CoZr2As [P2_1/m] by r²SCAN => rigidity modulus 80 GPa, tensile modulus 202 GPa
CuK2Sb [Cmcm] by r²SCAN+rVV10 => rigidity modulus 9 GPa, tensile modulus 25 GPa
ordered Hf0.2Ti0.8Se2 [P-3m1] by r²SCAN+rVV10 => rigidity modulus 25 GPa, tensile modulus 61 GPa
Ni4ZrAs2 [P4_2/mnm] by r²SCAN+rVV10 => rigidity modulus 75 GPa, tensile modulus 199 GPa
Pr2Rh5B4 [Fmmm] by r²SCAN => rigidity modulus 94 GPa, tensile modulus 241 GPa
Cu2Te2Se [P-1] by r²SCAN => rigidity modulus 17 GPa, tensile modulus 44 GPa
CrCa16Si7O32 [P1] by r²SCAN => rigidity modulus 54 GPa, tensile modulus 139 GPa
SrSb2P [C2/m] by r²SCAN+rVV10 => rigidity modulus 16 GPa, tensile modulus 43 GPa
Ta3ZrLaO11 [C2] by r²SCAN+rVV10 => rigidity modulus 71 GPa, tensile modulus 189 GPa
Mg4Pd5Sb4 [R3m] by r²SCAN+rVV10 => rigidity modulus 35 GPa, tensile modulus 94 GPa
MoAg8Sb7S8 [P1] by r²SCAN+rVV10 => rigidity modulus 13 GPa, tensile modulus 35 GPa
Bi2TeBr [R-3m] by r²SCAN+rVV10 => rigidity modulus 13 GPa, tensile modulus 32 GPa